First-principles data

1. Na₃Sn₂TaSe₆ (C2/m): r2SCAN+rVV10 hole effective mass along the a axis 0.091 m0, effective hole mass parallel to b 0.14 m0, hole effective mass mh* normal to the (001) plane 2.1 m0
2. MnCl₂F (C2/m): r2SCAN+U effective hole mass parallel to b 2.3 m0, hole mass 2° off the c-axis 5.6 m0